Computed values

BLYP gives the (001) facet of monoclinic Pd$_3$PtGe$_2$ (space group #15) (5.7 Å film) an electronic DOS in a window of about ±0.2 eV centered on the Fermi energy of 0.502 states/eV per atom.